Computed values

We ran DFT (r2SCAN) on Na₄Sn₂Si₃O₁₂ (No. 167) and found that its density is 3.88 g cm⁻³, its energy relative to competing phases is 5 meV per atom and its energy of cohesion is 5.25 eV atom⁻¹.

We ran hybrid DFT (HSE06) on AgCdGaTe₃ (No. 122) and found that its theoretical direct gap Eg^dir is 1.15 eV and its theoretical energy gap including spin-orbit interaction is 0.91 eV.

When shandite-type Co₃Sn₂S₂ is calculated with DFT (r2SCAN), the modulus of elasticity in shear is 63 GPa and the Young's modulus is 160 GPa.

We ran HISS on La₂GeS₅ (No. 14) and found that its theoretical HISS band gap is 3.41 eV and its theoretical excess of the smallest direct bandgap over the fundamental bandgap at the HISS level is 0.20 eV.

We ran DFT (r2SCAN) on Zr₁₅SnO₃₂ (No. 229) (no spin) and found that its formation energy is -3.56 eV atom⁻¹.

When Co₂CrAl (No. 225) is calculated with DFT (r2SCAN), the total magnetic moment per atom is 0.75 μB/atom. In experiments on it, the saturation moment per atom is 0.375 μB (L2_1, polycrystal, annealed 1200 K, 24 h).

We ran the study of a defect (r²SCAN+rVV10, against HSE06's band edges) on an arsenic-for-selenium substitution in Au₂(SeO₃)₂(SeO₄) (No. 36) and found that its defect formation energy (DFE) with EF at the center of the band gap, under defect-favoring growth conditions is 1.65 eV.

We ran r²SCAN+U on Li₂MnZrO₄ (No. 119) and found that its mean atomic volume is 10.5 Å^3/atom.